GaRu$_{2}$Er$_{3}$Ge$_{2}$ (010) surface in No. 63; RPBE; energy of hydrogen adsorption with the revised Perdew–Burke–Ernzerhof (RPBE) functional: -0.46 eV; NH$_{2}$ adsorption energy using the revised PBE functional of Hammer, Hansen and Nørskov: -0.98 eV; RPBE adsorption energy of H relative to that of NH$_{2}$: 0.52 eV
Ti2O3 in Immm; r2SCAN; calculated electronic band gap: 0.00 eV; vs experiment: Ti2O3 (R-3c): band gap = 0.1 eV
KSc4O6 in P21/m; r2SCAN; ΔH$_{f}$: -3.37 eV atom⁻¹
AlCaSbTe (10$\bar{1}$0) surface in No. 186; r2SCAN+rVV10; surface energy per unit area: 0.50 J m⁻²
ZnMg$_{2}$Te$_{3}$ in No. 12; r2SCAN+rVV10; calculated density: 4.38 g cm⁻³; cohesion energy: 2.92 eV atom⁻¹
MgGe(BO3)2 in R-3, compare: mixture; RPBE; RPBE equilibrium volume: 9.33 Å³/atom; RPBE enthalpy of formation ΔH$_{f}$ at 0 K: -2.084 eV atom⁻¹
Cs11KMg2Ge16 in P21; r2SCAN; total magnetic moment per atom: 0.00 μ_B/atom
lead metastannate (PbSnO$_{3}$) in No. 148; r2SCAN; total magnetic moment per atom: 0.00 μ_B/atom
NaCdInI4 in Pnma, start: r²SCAN; GW (G0W0 from r2SCAN); calculated electronic band gap: 3.32 eV
RhLiSiO4 in No. 62, (010) surface; r2SCAN; surface energy per unit area: 1.29 J m⁻²
BeSi$_{3}$As$_{2}$ in No. 119, interstitial hydrogen; r2SCAN, against HSE06's band edges; donor CTL below the CB minimum: 0.42 eV; depth of the defect's deepest level from the nearer band edge: 0.42 eV; acceptor level position above E$_{v}$: 0.69 eV; ΔE$_{form}$(H_i, q = +1) at the VBM: 1.32 eV
AlLaSrGeO$_{6}$ in No. 129; r2SCAN; calculated density: 6.38 g cm⁻³; energy relative to the most stable decomposition products: 18 meV atom⁻¹; cohesion energy: 6.06 eV atom⁻¹
Mg2CdS3 in I4/mmm; r2SCAN+U, scaled to measurement; r²SCAN+U emission energy E$_{em}$ of Mn²⁺: 1.84 eV
W$_{18}$Ta$_{4}$SbP in No. 99; PBEsol; calculated density: 17.99 g cm⁻³; energy relative to the most stable decomposition products: 91 meV atom⁻¹; N(E$_{F}$): 0.38 per eV per atom
tetratantalum hafnium pentacarbide (HfTa$_{4}$C$_{5}$) in No. 87; r2SCAN; calculated density: 14.10 g cm⁻³; energy relative to the most stable decomposition products: 3 meV atom⁻¹; cohesion energy: 8.41 eV atom⁻¹; N(E$_{F}$): 0.28 per eV per atom
SrMgPt in P4/nmm; r2SCAN; calculated density: 6.93 g cm⁻³; energy relative to the most stable decomposition products: -39 meV atom⁻¹; cohesion energy: 3.86 eV atom⁻¹; N(E$_{F}$): 0.31 per eV per atom